First-principles data

| Compound | Case | Functional | Remark | Result |
|---|---|---|---|---|
| aqueous oxidation of the Si-H bond of SiH(SiH3)2-H (a cluster model of silicon) by H2O2 with H3O⁺ | 3 extra explicit H2O, preassociated etchant at 1 mol/L, concerted oxidation | ωB97M-V/SMD//B3LYP-D4 | this method missed its lab check; probably too high, as this functional overestimates saddles with a long O-O bond | electronic energy of the transition state relative to the separated reactants (Si-O forms, H-O forms, Si-H breaks, O-O breaks and 2 H transfers) 103.1 kJ/mol |
| oxidative reaction of CH3C(O)OOH with the Ge–Ge linkage of GeH$_{2}$(GeH$_{3}$)–GeH$_{3}$ (a molecular model of germanium) in aqueous medium | oxidation in a single elementary step, 1 molar etchant, 3 more waters included explicitly | ωB97M-V/SMD//B3LYP-D4 | this method missed its lab check; probably too high, as this functional overestimates saddles with a long O-O bond | electronic energy of the transition state relative to the separated reactants (2 Ge-O bonds form, Ge-Ge breaks and O-O breaks) 105.4 kJ/mol |
| the aqueous oxidation of the Ge-Ge bond of GeH3-GeH3 (a cluster model of germanium) by HO2⁻ | 3 further explicit waters, etchant at 1 mol/L, one-step oxidation | ωB97M-V/SMD//B3LYP-D4 | this method missed its lab check; probably too high, as this functional overestimates saddles with a long O-O bond | electronic energy of the transition state relative to the separated reactants (2 Ge-O bonds form, Ge-Ge breaks, O-O breaks and H transfer) 71.6 kJ/mol |
| oxidative attack of H$_{2}$O$_{2}$ on the Ge–Sn bond of the GeH$_{2}$(OH)–SnH$_{3}$ cluster model of GeSn in water | oxidation in a single elementary step, 1 molar etchant, 3 more waters included explicitly | ωB97M-V/SMD//B3LYP-D4 | this method missed its lab check; probably too high, as this functional overestimates saddles with a long O-O bond | electronic energy of the transition state relative to the separated reactants (Ge-O forms, Sn-O forms, Ge-Sn breaks, O-O breaks and 2 H transfers) 99.5 kJ/mol |
| the aqueous oxidation of the Ge-H bond of GeH(GeH3)2-H (a cluster model of germanium) by H2O2 | 6 further explicit waters, etchant at 1 mol/L, one-step oxidation | ωB97M-V/SMD//B3LYP-D4 | this method missed its lab check; probably too high, as this functional overestimates saddles with a long O-O bond | electronic energy of the transition state relative to the separated reactants (Ge-O forms, H-O forms, Ge-H breaks, O-O breaks and H transfer) 121.5 kJ/mol |
| oxidation of the Ge-Ge bond in the SiGe cluster model Ge(SiH$_{3}$)$_{2}$(OH)-GeH$_{3}$ by aqueous H$_{2}$O$_{2}$ | oxidation in a single elementary step, 1 molar etchant, 3 more waters included explicitly | ωB97M-V/SMD//B3LYP-D4 | this method missed its lab check; probably too high, as this functional overestimates saddles with a long O-O bond | electronic energy of the transition state relative to the separated reactants (2 Ge-O bonds form, Ge-Ge breaks, O-O breaks and 2 H transfers) 107.3 kJ/mol |
| aqueous oxidation of the Ge-Ge bond of GeH2(GeH3)-GeH3 (a cluster model of germanium) by H2O2 with HCl | 3 extra explicit H2O, preassociated etchant at 1 mol/L, concerted oxidation | ωB97M-V/SMD//B3LYP-D4 | this method missed its lab check; probably too high, as this functional overestimates saddles with a long O-O bond | electronic energy of the transition state relative to the separated reactants (2 Ge-O bonds form, Ge-Ge breaks, O-O breaks and H transfer) 103.3 kJ/mol |
| Si–H bond oxidation by peracetic acid (PAA) in water for the SiH(GeH$_{3}$)$_{2}$-H cluster model of SiGe | oxidation in a single elementary step, 1 molar etchant, 3 more waters included explicitly | ωB97M-V/SMD//B3LYP-D4 | this method missed its lab check; probably too high, as this functional overestimates saddles with a long O-O bond | electronic energy of the transition state relative to the separated reactants (Si-O forms, H-O forms, Si-H breaks, O-O breaks and 2 H transfers) 98.3 kJ/mol |
| Nb–N bond breaking by acid (H3O⁺) hydrolysis at an oxidized niobium nitride surface in water (cluster model: NbO(OH)2-NHNbO(OH)2) | 3 further explicit waters, etchant at 1 mol/L, hydrolysis | ωB97M-V/SMD//B3LYP-D4 | this method missed its lab check; no saddle was found, so a constrained structure stands in for it; includes the metal's uptake of water; the metal may hold too few waters; forms with a further bridge, which can be much lower, were left out | electronic barrier to Nb–N bond scission measured from the separated reactants -110.8 kJ mol⁻¹ |
| aqueous GeH$_{2}$(OH)-TeGeH$_{3}$ + H$_{3}$PO$_{4}$ reaction (Ge–Te cleavage, GeTe cluster model) | 3 extra explicit H2O, [etchant] = 1 M, direct route, no adduct | ωB97M-V/SMD//B3LYP-D4 | this method missed its lab check; the vibrations don't confirm a saddle | electronic energy of the transition state relative to the separated reactants (Ge-O forms and Ge-Te breaks) -0.3 kJ/mol |
| the aqueous oxidation of the Si-H bond of Si(SiH3)3-H (a cluster model of silicon) by peracetic acid with HF | 3 further explicit waters, etchant at 1 mol/L, its parts already together, one-step oxidation | ωB97M-V/SMD//B3LYP-D4 | this method missed its lab check; probably too high, as this functional overestimates saddles with a long O-O bond | electronic energy of the transition state relative to the separated reactants (Si-O forms, H-O forms, Si-H breaks, O-O breaks and 4 H transfers) 98.3 kJ/mol |
| the aqueous cleavage of the Si-F bond of Si(SiH3)3-F (a cluster model of silicon after a halogen's etch) by acid hydrolysis with H3O⁺ | 1 further explicit water, etchant at 1 mol/L, direct path with no adduct | ωB97M-V/SMD//B3LYP-D4 | this method missed its lab check; no saddle was found, so a constrained structure stands in for it; with so few waters the separated reactants lie too high, so the etchant seems too reactive | electronic energy of the transition state relative to the separated reactants (Si-O forms, Si-F breaks and H transfer) 50.2 kJ/mol |
| aqueous oxidation of the Ge-Ge bond of GeH(GeH3)(SiH3)-GeH3 (a cluster model of SiGe) by peracetic acid | oxidation in a single elementary step, 1 molar etchant, 3 more waters included explicitly | ωB97M-V/SMD//B3LYP-D4 | this method missed its lab check; probably too high, as this functional overestimates saddles with a long O-O bond | electronic energy of the transition state relative to the separated reactants (2 Ge-O bonds form, Ge-Ge breaks and O-O breaks) 100.1 kJ/mol |
| oxidation of the Si-Si bond in the silicon cluster model Si(SiH$_{3}$)$_{2}$(OH)-SiH$_{3}$ by Br$_{2}$ in aqueous solution | oxidation in a single elementary step, 1 molar etchant, 3 more waters included explicitly | ωB97M-V/SMD//B3LYP-D4 | this method missed its lab check | electronic energy of the transition state relative to the separated reactants (2 Si-Br bonds form, Si-Si breaks and Br-Br breaks) 10.2 kJ/mol; relative electronic energy of the product complex (separated reactants set to zero) -396.2 kJ mol⁻¹ |
| aqueous oxidation of the Si-B bond of Si(OH)3-BH3⁻ (a cluster model of boron-doped silicon) by H2O2 | oxidation in a single elementary step, 1 molar etchant, 3 more waters included explicitly | ωB97M-V/SMD//B3LYP-D4 | this method missed its lab check; probably too high, as this functional overestimates saddles with a long O-O bond | electronic energy of the transition state relative to the separated reactants (Si-O forms, B-O forms, Si-B breaks, O-O breaks and H transfer) 82.8 kJ/mol |
| oxidative reaction of CH3C(O)OOH with the Ge–Ge linkage of Ge(GeH$_{3}$)$_{3}$–GeH$_{3}$ (a molecular model of germanium) in aqueous medium | oxidation in a single elementary step, 1 molar etchant, 3 more waters included explicitly | ωB97M-V/SMD//B3LYP-D4 | this method missed its lab check; probably too high, as this functional overestimates saddles with a long O-O bond | electronic energy of the transition state relative to the separated reactants (2 Ge-O bonds form, Ge-Ge breaks and O-O breaks) 98.6 kJ/mol |
| aqueous oxidation of the Si-H bond of Si(SiH3)3-H (a cluster model of silicon) by H2O2 with H3O⁺ | 3 extra explicit H2O, preassociated etchant at 1 mol/L, concerted oxidation | ωB97M-V/SMD//B3LYP-D4 | this method missed its lab check; probably too high, as this functional overestimates saddles with a long O-O bond | electronic energy of the transition state relative to the separated reactants (Si-O forms, H-O forms, Si-H breaks, O-O breaks and 2 H transfers) 98.6 kJ/mol |
| reaction in water in which H$_{2}$O$_{2}$, acting with the H$_{3}$O⁺ cation, oxidizes the Ge–Si bond of GeH$_{2}$(SiH$_{3}$)-SiH$_{3}$ (a molecular model of SiGe) | 3 extra explicit H2O, preassociated etchant at 1 mol/L, concerted oxidation | ωB97M-V/SMD//B3LYP-D4 | this method missed its lab check; probably too high, as this functional overestimates saddles with a long O-O bond | electronic energy of the transition state relative to the separated reactants (Ge-O forms, Si-O forms, Ge-Si breaks, O-O breaks and 2 H transfers) 100.0 kJ/mol |
| aqueous-phase oxidation by Br$_{2}$ of the Si-H bond in silicon modeled as a SiH(SiH$_{3}$)$_{2}$-H cluster | oxidation in a single elementary step, 1 molar etchant, 3 more waters included explicitly | ωB97M-V/SMD//B3LYP-D4 | this method missed its lab check; no saddle was found, so a constrained structure stands in for it | electronic energy of the transition state relative to the separated reactants (Si-O forms, H-Br forms, Si-H breaks, Br-Br breaks and H transfer) -9.0 kJ/mol |
| Si–H bond oxidation by peracetic acid (PAA) in water for the Si(GeH$_{3}$)(SiH$_{3}$)$_{2}$-H cluster model of SiGe | oxidation in a single elementary step, 1 molar etchant, 3 more waters included explicitly | ωB97M-V/SMD//B3LYP-D4 | this method missed its lab check; probably too high, as this functional overestimates saddles with a long O-O bond | electronic energy of the transition state relative to the separated reactants (Si-O forms, H-O forms, Si-H breaks, O-O breaks and 2 H transfers) 95.6 kJ/mol |